DFT results

| Compound | Space group | System | Theory | Remark | Result |
|---|---|---|---|---|---|
| orthorhombic Sr₂Si₅N₈ | Pmn2₁ | - | DFT-r2SCAN | - | formation energy from the elements -1.39 eV/atom |
| monoclinic K₃Li₆BaMn₂O₈ | C2/c | - | r2SCAN+U | the magnetic order is undecided | largest atom-resolved magnetic moment 3.82 Bohr magnetons; saturation magnetization 0.00 T; energetic preference for ferromagnetism over the lowest-lying alternative ordering -2 meV per magnetic atom |
| tetragonal Na₂ZnGeO₄ | I4̄ | - | DFT-r2SCAN | - | shear modulus 26 GPa; elastic modulus 70 GPa |
| CsGaSe2 | I-42d | - | DFT-r2SCAN | - | mass density 4.61 g/cc; atomization energy per atom 3.24 eV/atom |
| orthorhombic disilicon dinitride oxide | Pbcn | - | DFT-r2SCAN | - | B0 131 GPa |
| trigonal Sb₂Te | P3̄m1 | (0001) face | r2SCAN+D4 | - | surface energy γ 0.18 J/m2 |
| orthorhombic RuRhAs₂ | Pmc2₁ | - | DFT-HSE06 | - | average volume per atom 15.1 Å^3/atom |
| Co2HfGe | Cmcm | - | DFT-r2SCAN | - | total magnetic moment per atom 0.00 μ_B/atom |